Computed values

At the r²SCAN level, Al2 Mn1 [Cmcm] shows a net magnetic moment μ of 0.0 Bohr magnetons per atom.